{"formula": "Co", "sg": "Fm-3m", "case": "He migration by the interstitial mechanism, ferromagnetic", "xc": "PBEsol on rescaled RPBE geometries", "remark": "not checked against measurements", "3D migration energy barrier E_m without zero-point correction [eV]": 0.18, "activation energy for three-dimensional migration including RPBE zero-point energy [eV]": 0.14}